Simulation summary

Task: estimate the PBEsol result for the band of the O-H stretch of weakly hydrogen-bonded OH bonded to Si (the higher in wavenumber of 2 such; 3 modes per cell) at the reacting site before the step O-H* + RuCpEt(CO)2 → O-Ru(C5H5)(CO)2* + C2H6 on hydroxylated α-cristobalite SiO2(101) (single silanols, 4.9 OH/nm²) (cell area 1.6 nm²) (remark: not checked against measurements).
Answer: IR intensity per cell with the field normal to the surface 3.2 km/mol